RPBE//rev-vdW-DF2 gives the reaction Ru(hfac)2(CO)2* → Ru(CF3C(O)CC(CF3)O)(hfac)(CO)2* + H* on Ru(0001) precovered with 5.0 O per nm² (1.59 nm² cell, hfac: hexafluoroacetylacetonate) (remark: the barrier may be too high, as the path starts above the reactants' lowest state; the reactant is unbound in this method, so this means little) a barrier height from the adsorbed reactant to the transition state of 2.39 eV. RPBE//rev-vdW-DF2 gives the reaction Rh(CH2CHCHCH2)(Cp)* → Rh(CH2CHCHCH2)* + (Cp)* on Rh(111) precovered with 10.2 O per nm² (1.57 nm² cell) (remark: an adsorbate's ring lies on the surface, and has nearly left its metal; the saddle has no imaginary mode on a rigid slab; the reactant is unbound in this method, so this means little; the top lies below the separated reactants or products) a barrier height from the adsorbed reactant to the transition state of -0.02 eV.